First-principles data

Formula	Case	Method	Remark	Energy relative to 0.5 rock-salt SrO + 0.5 rock-salt BaO [meV per formula unit]
B1-SrO/B1-BaO (001) superlattice	repeating sequence of 2 then 2 cation planes, unstressed cell	HSE06 on r²SCAN+rVV10 geometries	not checked against measurements	54.5